## Cd4HgS5 in Imm2
PET-MAD-S 1.6 (machine-learned potential) results
min. optical phonon freq. at Γ (imag. as negative): 22.36 cm-1

## tetragonal Hf2Zn2Ga in P4/mbm
PBEsol results
min. optical phonon freq. at Γ (imag. as negative): 56.92 cm-1

## cubic YScIrNi in F-43m
PBEsol results
min. optical phonon freq. at Γ (imag. as negative): 103.2 cm-1

## tetragonal Ta4FeZn in P4/mcc
PET-OMat-S (machine-learned potential) results
min. optical phonon freq. at Γ (imag. as negative): 66.00 cm-1

## hexagonal MgCuP in P6_3mc
PBEsol results
min. optical phonon freq. at Γ (imag. as negative): 114.0 cm-1

## tetragonal MnCo8 in I4/mmm
PET-OMat-S (machine-learned potential) results
min. optical phonon freq. at Γ (imag. as negative): 146.8 cm-1

## Hf2Ru6C in Fm-3m
PET-OMat-S (machine-learned potential) results
min. optical phonon freq. at Γ (imag. as negative): 94.45 cm-1

## rhombohedral CaAgF3 in R3c
PBEsol results
min. optical phonon freq. at Γ (imag. as negative): 54.09 cm-1

## monoclinic W3Mo2S5Se5 in Cm
MACE-MPA-0+D3(BJ) (machine-learned potential) results
min. optical phonon freq. at Γ (imag. as negative): 51.88 cm-1

## orthorhombic CaPtAl in Pbcm
PBEsol results
min. optical phonon freq. at Γ (imag. as negative): 57.95 cm-1

## tetragonal LaYAu4 in P4/mmm
PBEsol results
min. optical phonon freq. at Γ (imag. as negative): 41.83 cm-1

## tetragonal ordered Sn0.8Ge0.2Te in I4
PBEsol results
min. optical phonon freq. at Γ (imag. as negative): 28.52 cm-1

## tetragonal TaCuZn2 in P4/mmm
MACE-MPA-0 (machine-learned potential) results
min. optical phonon freq. at Γ (imag. as negative): 108.9 cm-1

## Co2NiAl5 in I4mm
SevenNet-0 (machine-learned potential) results
min. optical phonon freq. at Γ (imag. as negative): -41.23 cm-1

## orthorhombic KNaPdSe2 in Cmc2_1
PET-OMAD-S (machine-learned potential) results
min. optical phonon freq. at Γ (imag. as negative): 37.93 cm-1

## monoclinic Fe5Pt4Pd in P2/m
PET-OMat-S (machine-learned potential) results
min. optical phonon freq. at Γ (imag. as negative): 67.10 cm-1

## monoclinic ordered W0.8Mo0.2Si2 in C2/m
MACE-MPA-0 (machine-learned potential) results
min. optical phonon freq. at Γ (imag. as negative): 89.17 cm-1

## orthorhombic NbVN2 in Imm2
MACE-MPA-0 (machine-learned potential) results
min. optical phonon freq. at Γ (imag. as negative): 201.1 cm-1

## rhombohedral InNiF6 in R-3
PBEsol results
remark: doubtful
min. optical phonon freq. at Γ (imag. as negative): -53.50 cm-1

## cubic ZrRhAs in F-43m
PET-OMat-S (machine-learned potential) results
min. optical phonon freq. at Γ (imag. as negative): 182.4 cm-1

## orthorhombic Sr2Cu2Zn in Immm
PET-OMat-S (machine-learned potential) results
min. optical phonon freq. at Γ (imag. as negative): 63.19 cm-1

## orthorhombic MgY3Ir3Zn2 in Amm2
PET-MAD-S 1.6 (machine-learned potential) results
min. optical phonon freq. at Γ (imag. as negative): 80.99 cm-1

## FeCoNi3 in R3m
PBEsol results
min. optical phonon freq. at Γ (imag. as negative): 92.15 cm-1

## rhombohedral Ga3Al2PSb4 in R3m
SevenNet-l3i5 (machine-learned potential) results
min. optical phonon freq. at Γ (imag. as negative): 31.04 cm-1